compound & symmetry & system & functional & remark & result \\
\hline
SiC & P63mc & C knock-on, 4H stacking, 192-atom box at 0 K, single recoil event with 32.6 eV transferred to an atom bound to 4 silicon atoms on one of the crystallographically distinct sites, knock-on direction tilted about 3° from [10-10] and 59° from aiming at a bonded neighbour, with the Si atom 3.5 Å ahead lying 0.7 Å off the recoil line & r²SCAN molecular dynamics & - & potential energy over the perfect crystal's (at 24.41 fs) 20.03 eV; potential energy over the perfect crystal's (at 36.66 fs) 26.20 eV; potential energy over the perfect crystal's (at 53.38 fs) 25.71 eV; potential energy over the perfect crystal's (at 82.24 fs) 23.52 eV; potential energy over the perfect crystal's (at 120.58 fs) 20.75 eV; potential energy over the perfect crystal's (at 181.03 fs) 19.81 eV \\
GaP & F-43m & P knock-on, E_PKA = 39.1 eV, one run, T = 0 K, 144 atoms, CN = 4 (Ga), initial velocity along [0.32 -0.48 1], 26° off the PKA→bonded neighbor vector, impact parameter b = 1.0 Å to Ga 2.1 Å ahead & DFT (r2SCAN) & not checked against measurements; may be off, as a trajectory didn't conserve energy well & potential energy over the perfect crystal's (at the trajectory's highest frame) 28.02 eV \\
AlF3 & - & recoiling F atom, α-AlF3 structure, bonded to 2 Al, 176-atom cell at 0 K, kicked about 3° off [11-20], 39° from pointing at a bonded neighbour, on a line that passes 0.2 Å from the F atom 4.8 Å ahead, one trajectory after a recoil of 22.6 eV & RPBE on r²SCAN geometries & not checked against measurements & potential energy over the perfect crystal's (at the trajectory's highest frame) 17.85 eV \\
Si2N2O & - & N knock-on, sinoite (c < b < a), bonded to 3 Si, 200-atom model, 0 K, kick ~3° from [-100], 76° from aiming at a bonded neighbour, trajectory line 0.2 Å from the N atom 3.9 Å ahead, 18.8 eV knock-on, one trajectory & DFT (r2SCAN) & not checked against measurements & potential energy over the perfect crystal's (at the trajectory's highest frame) 17.05 eV \\